DFT results

Formula & Case & Theory & Remark & Result \\
\hline
the reaction RuO(C6H6)* → Ru(C6H6)* + O* on Ru(0001) & - & r2SCAN+rVV10//rev-vdW-DF2 & the same calculation in rev-vdW-DF2 missed its lab check & forward activation barrier from the adsorbed reactant 0.35 eV \\
Si$_{2}$H$_{6}$(ads) → 2 SiH$_{3}$(ads) on Mo(110) with 10.7 preadsorbed Si atoms per nm² & lateral cell area: 1.12 nm² & rev-vdW-DF2 & this method missed its lab check on clean surfaces' barriers & forward activation barrier from the adsorbed reactant 0.69 eV; activation energy of the reverse reaction from the separately adsorbed products 1.97 eV; transition-state level on the energy profile, with the gas-phase reactant as zero 0.29 eV \\